Calculated properties

r2SCAN meta-GGA run on Mn-Ir compound MnIr₂ (space group C2/m), neutral Mn monovacancy (V_Mn), Mn-rich finished: E_f = 2.38 eV
DFT-LDA run on indium hafnium nitride InHf₄N₃ (space group P6₃/mmc), neutral N monovacancy (V_N), N-rich finished: E_f = 4.11 eV
r2SCAN+rVV10 run on ordered AgCd₀.₅Zn₀.₅ (space group P4/mmm), neutral Zn monovacancy (V_Zn), Zn-rich finished: E_f = 0.61 eV
r2SCAN meta-GGA run on dysprosium tantalum germanide Dy₂Ta₃Ge₄ (space group Pnma), neutral Ta monovacancy (V_Ta), Ta-rich finished: E_f = 2.24 eV